diamond (110) covered by WSi2 by r²SCAN with HSE06 band edges (remark: this method failed its lab check) -> electron barrier 4.37 eV, hole barrier 0.93 eV
orthorhombic SrBi2Ta2O9 (110)/hexagonal InGaO3 (0001) junction by r²SCAN+rVV10 -> work of separation 1.65 J/m², shortest distance across 1.86 Å, interface dipole -0.42 eV
Al0.75Ga0.25N/Al0.4375Ga0.5625N grown on Al0.4375Ga0.5625N(0001) by HSE06 + SOC -> electron barrier from the first layer into the second -0.417 eV, calculated first layer's gap 4.764 eV, calculated second layer's gap 4.179 eV
Zr on H-terminated diamond(001) by r²SCAN with HSE06 band edges (remark: this method failed its lab check) -> electron barrier 4.06 eV, hole barrier 1.24 eV
substitutional N on the Ge/Si site at the PtSi(110)/Si0.5Ge0.5(111) interface, at a coverage of 1.25 × 10¹⁴ atoms cm⁻² by HSE06 (remark: another sort of site lies lower; the Fermi level reaches a band edge; an idealized interface; the same calculation in r2SCAN failed its lab check) -> electron barrier 0.97 eV, hole barrier -0.05 eV
amorphous Zr0.6La0.4O1.8 on a Si3Ge substrate by dielectric-dependent PBE0 (remark: a learned potential made the glass; this method failed its lab check) -> calculated insulator gap 5.531 eV
cubic Mo (100)/tetragonal Ca4As2O (001) junction by r²SCAN+rVV10 (remark: this method failed a lab check: work of separation) -> work of separation 2.07 J/m²
Rh2Sn on 6H-SiC(000-1) by r²SCAN with HSE06 band edges (remark: this method failed its lab check) -> electron barrier 0.77 eV, hole barrier 2.14 eV
cubic Sc2O3 (110)/cubic Ag2O (110) by r²SCAN+rVV10 with HSE06 band edges -> valence offset (film less substrate) -1.27 eV, conduction offset (film less substrate) 3.39 eV
Al3Sc(111) on SrF2(110) (fluorite structure) by r²SCAN+rVV10 -> spacing 2.23 Å
I-4 ZnGa2S4(100) on P42/nmc HfO2(001) by r²SCAN+rVV10 with HSE06 band edges -> valence offset (film less substrate) -0.05 eV, conduction offset (film less substrate) -2.79 eV
cubic ScS (100)/orthorhombic La3TaO7 (001) interface by r²SCAN+rVV10 with HSE06 band edges (remark: this method failed a lab check: a barrier's change between two metals on one substrate) -> electron barrier 0.70 eV, hole barrier 4.23 eV
orthorhombic Ni2Si (001)/monoclinic Cu2SiS3 (010) junction by r²SCAN+rVV10 -> shortest distance across 2.15 Å, interface dipole -0.44 eV
Sb substituting for Si at the MoSi2(001)/Si(110) interface, at a coverage of 1.59 × 10¹⁴ atoms cm⁻² by HSE06 (remark: an idealized interface; the same calculation in r2SCAN failed its lab check) -> shift of the electron barrier (doped less clean) -0.18 eV
Tl (0001)/β-YF3-structured YF3 (111) by r²SCAN+rVV10 with HSE06 band edges -> electron barrier 3.62 eV
Se_Si at the C49-TiSi2(131)/Si(111) interface, at a coverage of 0.65 × 10¹⁴ atoms cm⁻² by r2SCAN (remark: a nearly equal site gives another shift; the reference site may not be converged; an idealized interface; this method failed its lab check) -> segregation energy (from the interior of Si) -2.12 eV, segregation energy (from the interior of C49-TiSi2) -1.82 eV
In2AsP (001) covered by PtSi by r²SCAN with HSE06 band edges (remark: this method failed a lab check: a barrier's change between two contacts on one III–V crystal; this method failed a lab check: a barrier's change between two nitrides or other such compounds on Si or Ge) -> electron barrier 0.06 eV, hole barrier 0.69 eV
cubic VH2 (110)/cubic MgTe2 (110) junction by r²SCAN+rVV10 -> shortest distance across 2.31 Å, interface dipole -0.47 eV
cubic K2S (110)/rhombohedral CaCN2 (01-12) junction by r²SCAN+rVV10 -> work of separation 0.68 J/m², shortest distance across 2.73 Å, interface dipole -0.62 eV
GaN (0001) covered by CuAl2 by r2SCAN -> interface energy -0.75 J/m²
Au (001)/rutile-structured RuO2 (110) by r²SCAN+rVV10 -> work of separation 1.39 J/m², work of adhesion (at most twice the metal's surface energy) 1.39 J/m², contact angle 90 degrees, spacing 1.60 Å
H-terminated diamond (001) covered by ZrC by r2SCAN -> interface energy 2.16 J/m²
P4/nmm ZrSiS(001) on I4/mmm Ca4As2O(001) by r²SCAN+rVV10 (remark: this method failed a lab check: work of separation) -> work of separation 0.57 J/m²
rhombohedral Bi2Te2S (0001)/orthorhombic NaAlF4 (010) by r²SCAN+rVV10 with HSE06 band edges -> valence offset (film less substrate) 4.50 eV